Calculated properties

[r2SCAN meta-GGA] amorphous indium gallium oxide with an atomic In:Ga ratio of 2:1, O atom (bonded to 3 In; 3.40 Å from the defect) at an O vacancy holding one H (charge +1; as H on metal; the missing O was bonded to 2 In and 1 Ga; nearest metals Ga at 2.0 Å, In at 2.1 Å, In at 2.2 Å, In at 3.4 Å and In at 3.6 Å) (remark: not checked against measurements; a learned potential made the glass; includes a lasting rearrangement of the glass; without the cell's charged background, about 0.2 eV higher per unit of positive charge; with the core hole its sign may differ): initial-state oxygen 1s core-electron binding energy minus its mean value in the film without defects = -0.53 eV, defect-induced initial-state shift in the O 1s binding energy of the same atom = 0.11 eV
[r2SCAN meta-GGA] amorphous Ga-Zn oxide (Ga:Zn = 1:1), O atom (bonded to 2 Ga and 1 Zn; to 2 Ga and 2 Zn without the defect; 2.78 Å from the defect) at an O vacancy (charge 0; the missing O was bonded to 1 Ga and 2 Zn; nearest metals Zn at 1.4 Å, Ga at 1.7 Å, Zn at 1.9 Å, Ga at 3.1 Å and Ga at 3.4 Å) (remark: not checked against measurements; a learned potential made the glass; with the core hole its sign may differ): initial-state oxygen 1s core-electron binding energy minus its mean value in the film without defects = -0.14 eV, defect-induced initial-state shift in the O 1s binding energy of the same atom = -0.24 eV
[r2SCAN meta-GGA] a-In–Ga–Zn–O with cation ratio In:Ga:Zn = 3:1:2, O atom (bonded to 1 In, 1 Ga and 1 Zn; 3.88 Å from the defect) at interstitial H (charge -1; as a hydroxyl; nearest metals Ga at 2.3 Å, In at 2.6 Å, In at 2.8 Å, In at 2.8 Å and Ga at 3.0 Å) (remark: not checked against measurements; a learned potential made the glass; it may ionize in a larger cell; metals trap two of the electrons, and in HSE06 such forms are almost never as stable as charge +1; without the cell's charged background, about 0.2 eV higher per unit of positive charge; with the core hole its sign may differ): initial-state oxygen 1s core-electron binding energy minus its mean value in the film without defects = 0.30 eV, defect-induced initial-state shift in the O 1s binding energy of the same atom = 0.16 eV
[r2SCAN meta-GGA] amorphous gallium zinc oxide with an atomic Ga:Zn ratio of 5:1, O atom (bonded to 2 Ga and 1 Zn; 3.98 Å from the defect) at an O vacancy (charge 0; the missing O was bonded to 3 Ga; nearest metals Ga at 1.5 Å, Ga at 1.6 Å, Ga at 2.2 Å, Ga at 3.1 Å and Zn at 3.5 Å) (remark: not checked against measurements; a learned potential made the glass; with the core hole its sign may differ): initial-state oxygen 1s core-electron binding energy minus its mean value in the film without defects = 0.25 eV, defect-induced initial-state shift in the O 1s binding energy of the same atom = 0.00 eV